Fe<sub>6</sub>ScGa<sub>2</sub>Ir<sub>3</sub>O<sub>18</sub> (#162)
functional: r2SCAN, by a search for non-collinear orders
net magnetisation with non-collinear spins allowed: 0.00 μB per formula unit